* clean (0001) surface of ruthenium, reaction Hf(MeCp)2Me2 → Hf(MeCp)Me2* + MeCp* (Hf(MeCp)2Me2 = dimethylbis(methylcyclopentadienyl)hafnium) at a full inhibitor layer of aniline (bound by aniline → C6H6N* + ½ H2; 1.9 per nm²), less one molecule per cell,, 1.57 nm² supercell: rev-vdW-DF2//r²SCAN+rVV10 (remark: not checked against measurements; other bonds change too) energy of the adsorbed products relative to the separated reactants -1.95 eV
* clean (111) surface of copper, reaction HfCp2Me2 → Hf(C5H5)2Me* + Me* (HfCp2Me2 = bis(cyclopentadienyl)dimethylhafnium) at a full inhibitor layer of acetic acid (bound by AcOH → C2H3O2* + ½ H2; 6.7 per nm²), less one molecule per cell,, 1.48 nm² supercell: rev-vdW-DF2//r²SCAN+rVV10 (remark: not checked against measurements; the inhibitors move aside, over an unknown barrier) energy of the adsorbed products relative to the separated reactants 0.82 eV